First-principles data

With LAK on r²SCAN geometries, we obtain for an O atom (neighbours Ga at 1.85 Å (which has 4 O), In at 2.21 Å (5 O), In at 2.28 Å (5 O), Zn at 2.40 Å (5 O); 3.46 Å from the defect) at an O vacancy holding two H (charge +1; as one H on metal and a hydroxyl; the missing O was bonded to 1 In and 2 Ga; nearest metals Ga at 2.0 Å, Ga at 2.2 Å, In at 2.3 Å, Zn at 2.9 Å and Zn at 3.0 Å) in amorphous InGaZnO<sub>4</sub> (remark: not checked against measurements; a learned potential made the glass; it may ionize in a larger cell; this form is never the stable one in HSE06) an isotropic ¹⁷O hyperfine coupling of -74.5 MHz, a principal ¹⁷O hyperfine value (smallest in size) of -68.6 MHz, a principal ¹⁷O hyperfine value (middle in size) of -68.9 MHz and a principal ¹⁷O hyperfine value (largest in size) of -85.9 MHz.